We ran optB86b-vdW on a bilayer of PtSSe (S-Pt-Se from the bottom) on PtSSe (Se-Pt-S from the bottom) sliding from AcB CaB to AcB AbC stacking (sites lettered from the bottom, anions in capitals) (remark: not checked against measurements; sensitive to the choice of valence shells) and found that its energy of a shear domain wall (Frenkel-Kontorova model) is 0.926 eV/nm, its energy of a tensile domain wall (Frenkel-Kontorova model) is 1.538 eV/nm and its width of a tensile domain wall (Frenkel-Kontorova model) is 4.58 nm.